With HSE, we obtain for In2CdGeN4 [I-42m] a theoretical smallest direct gap of 1.159 eV.
With r2SCAN+D3(BJ)-ATM, we obtain for Mg2Cd2Sn2Se5S [Cm] a hole mass (harmonic mean over directions) of 0.453 m_e and an energy of mixing from MgCdSnS3 and MgCdSnSe3 in the P3m1 structure of 2.227 meV/atom.